Computed values

When CH2CH(CH)O adsorbed on the Rh (100) facet is calculated with rev-vdW-DF2 (remark: this method missed its lab check), the formation energy relative to CH4(g), H2O(g) and H2(g) is 3.00 eV.

When the band of the B-O stretch of O bonded to B and Hf (mixed with the B-O stretch of OH bonded to B and Hf; B-O stretch of O bonded to B and Si; one mode per cell) at the reacting site after the step B-O-H* + HfCl4 → B-O-HfCl3* + HCl (earlier: BCl3 binds at O-H and loses Cl as HCl, then H2O replaces the grafted group's Cl with OH, releasing HCl (twice)) on α-cristobalite SiO2(101) with 4.9 single silanols per nm² (1.6 nm² cell) is calculated with PBEsol (remark: not checked against measurements; the product may have lower forms), the surface-normal component of the infrared intensity per cell is 47 km/mol.

When the band of the antisymmetric deformation of CH3 bonded to Si (6 modes per cell) at the reacting site after the step N-H* + SiMe3(NMe2) → N-SiMe3* + HNMe2 on β-Si3N4(10-10) with 4.5 NH2/nm² and 4.5 NH/nm² (A_cell = 1.3 nm²) is calculated with r2SCAN+rVV10 (remark: not checked against measurements; the product may have lower forms), the surface-normal component of the infrared intensity per cell is 5.8 km/mol.

We ran BEEF-vdW on rev-vdW-DF2 geometries on an ordered monolayer of the thiol C6HF5S (R-SH → RS* + H*, R = pentafluorophenyl, H* on a surface anion) on bare rutile SnO2(110) (molecules packed at 3.11 per nm², 2 to a cell) (remark: this kind of calculation missed its lab check; sensitive to the slab's thickness; such changes were mostly too negative) and found that its vacuum level shift ΔE_vac on coating, excluding band bending is -0.11 eV.

When Ba on Sc's site in cubic Sc2O3 [Ia-3] (on the 8a site with 6 O neighbours at a mean 2.12 Å) is calculated with DD-RSH-CAM (remark: the host's gap may be too wide; this method missed its lab check), the (1+/3+) transition level above the valence band is 0.81 eV, the (1+/3+) transition level below the conduction band is 6.47 eV, the (1−/1+) transition level above the valence band is 2.08 eV and the (1−/1+) transition level below the conduction band is 5.20 eV.

When an O atom (bonded to 2 Ga and 1 Zn; 3.71 Å from the defect) at interstitial H (charge +1; as a hydroxyl; nearest metals Ga at 2.4 Å, Zn at 2.5 Å, Zn at 2.6 Å, Ga at 2.8 Å and Ga at 3.1 Å) in amorphous Ga-Zn oxide (Ga:Zn = 2:1) is calculated with r²SCAN (remark: such values missed their lab check; a learned potential made the glass), the nuclear quadrupole coupling constant C_Q of ¹⁷O is 5.42 MHz and the η (EFG) is 0.52.

When an O atom (bonded to 3 Ga; 3.67 Å from the defect) at an O vacancy holding one H (charge -1; as H on metal; the missing O was bonded to 1 In and 3 Ga; nearest metals Ga at 1.7 Å, Ga at 1.9 Å, Ga at 2.2 Å, In at 2.5 Å and Ga at 3.4 Å) in a-In-Ga-O (cation ratio In:Ga = 1:2) is calculated with r²SCAN (remark: such values missed their lab check; a learned potential made the glass; it may ionize in a larger cell; metals trap two of the electrons, and in HSE06 such forms are almost never as stable as charge +1; the sign means little, as η is near 1), the nuclear quadrupole coupling constant C_Q of ¹⁷O is -2.74 MHz and the η (EFG) is 0.93.

When the cleavage of the Si–Cl bond in the SiH(SiH3)2–Cl cluster model of halogen-etched silicon by HF2⁻ in aqueous solution (plus 3 explicit H2O, etchant conc. 1 M, proceeding associatively) is calculated with PBE0-D3(BJ)/SMD//B3LYP-D4 (remark: this method missed its lab check; no saddle was found, so a constrained structure stands in for it), the free energy of the second transition state (Si–Cl bond breaking) relative to the isolated reactants at 25 °C is 1.1 kJ mol⁻¹.

When rearranged bare C54-TiSi2(001) carrying 3.8 adsorbed S per nm² (A = 1.57 nm² per surface cell) is calculated with r2SCAN+rVV10 (remark: a rebuilt layer, which a real surface needn't reach; from a provisional projection), the mean ICOHP of the intact back bonds to Si, Ti before the modification (surface Si bonded to 1 S of the added atoms) is -2.76 eV and the mean ICOHP of the intact back bonds to Si, Ti after the modification (surface Si bonded to 1 S of the added atoms) is -2.39 eV.

When a primary knock-on nitrogen atom in hexagonal GaN [P63mc] (wurtzite-type, 192-atom supercell at 0 K, one trajectory, recoil atom 4-fold coordinated by Ga, launched with 20.6 eV along [0.19 0.81 -1 0.17], 14° from head-on with a bonding partner, Ga atom 1.9 Å along the launch line and 0.5 Å off it) is calculated with r²SCAN (remark: not checked against measurements), the stored energy of the relaxed damage is 6.48 eV.

We ran PBEsol on HSE06 geometries on Nb on Zr's site next to Sc on Zr's site in monoclinic ZrO2 [P21/c] (charge +1, spin 1/2, about C1 symmetry, nucleus: Nb with 7 O at 1.87 to 2.32 Å, part of the defect, 4.27 Å from the atom with the most spin) (remark: a lower, rearranged state exists) and found that its Voronoi spin population of the atom is -0.001 electrons.

When an Al atom (bonded to 4 O at 1.72 to 1.90 Å; 3.2 Å from the defect's centre; 5.9 Å into the amorphous Al2O3 from the other interface) at an O vacancy (charge +2; 6.7 Å into the amorphous Al2O3 from the interface) in a stack of Al2O3/Si(001) interface is calculated with PBEsol ΔSCF on HSE06 geometries (remark: atoms' shifts narrowly missed their lab check; one small model of the interface; includes a wider rearrangement of the stack; atoms move off their sites; a final state kept from drawing electrons into an empty level; the frozen core made Al's shifts 12% off in test molecules), the Al 2p core-level shift with respect to the mean binding energy in the interior of a-Al2O3 without the defect is 0.80 eV, the Al 2p core-level shift in the initial-state approximation, relative to the average for atoms inside the amorphous Al2O3 in the absence of the defect is 0.85 eV and the total minus initial-state Al 2p BE shift, both measured from the mean line inside the amorphous Al2O3 with the defect absent is -0.05 eV.